Simulation summary

Q: What does DFT (r2SCAN) give for C14 Laves phase TiCr₂?
A: The theoretical band gap is 0.0 eV.

Q: What does r²SCAN+D3(BJ)-ATM give for the (100) surface plane of Nb₃Rh₇ (space group No. 12) (6.9 Å slab)?
A: The density of states N(E) averaged over approximately E_F ± 0.2 eV is 0.717 states/eV per atom.

Task: estimate the r²SCAN+D3(BJ)-ATM result for neutral Va(As) (site 2 of 6) in InGaAl₄As₆ (space group No. 8) (vs. pure elements, 36 atoms/cell).
Answer: E_form 3.9 eV

Task: estimate the DFT (PBEsol) result for Rb₆Na₂Au₄BiSb₃ (space group No. 8).
Answer: directionally averaged hole effective mass (harmonic mean) 1.225 m_0 and energy of mixing ΔE_mix (reference states: Rb₃NaAu₂Sb₂ and Rb₃NaAu₂Bi₂, both in space group Pm) 1.650 meV atom⁻¹